| crystal | symmetry | case | theory | result |
|---|---|---|---|---|
| KLaHf2O6 | I-42m | - | PBEsol | average volume per atom 13.4 A^3/atom |
| Zr₂TaNbN₄ | P6̄m2, No. 187 | ε_biax = +0.75% in the (112̄0) plane | PET-OMat-S (machine-learned potential) | average volume per atom 11.5 A^3/atom |
| Zr₂Ti₂CN₃ | R3m, No. 160 | - | PBEsol | formation energy per atom -1.67 eV per atom |
| Bi₂OSe₂ | - | two-dimensional structure, in the Bi₂OS₂ lattice | PBE+D3(BJ) | electron affinity (EA) 3.99 eV |